Simulation summary

HISS predicts that the (110) HfPd4Zn5 surface in P4/mmm, #123 (d_slab = 4.4 Å) has a density of states within about 0.2 eV of the Fermi level of 0.423 states/eV per atom.

DFT (PBEsol) gives the (010) Y2SSe2 surface in Immm, #71 (d_slab = 5.6 Å) an ionization potential of 5.61 eV.

HSE06 hybrid DFT predicts that a (100) film of Ca3Mg2Al7 (thickness: approx. 14 Å, indexing: ordered cell, substitution: Cd for outermost Al) (remark: doubtful: a label or description may not fit the structure that was computed) has a density of states within about 0.2 eV of the Fermi level of 0.401 states/eV per atom.

DFT (PBEsol) gives a (100) film of Sc2Al3Ge2 (thickness: approx. 10 Å, indexing: ordered cell, substitution: Ga for outermost Al) a mean distance to the nearest neighbour of 2.668 Å, a height between the outermost atoms of 8.302 Å and a distance from a replaced site to the nearest atom of the rest of the film of 2.652 Å.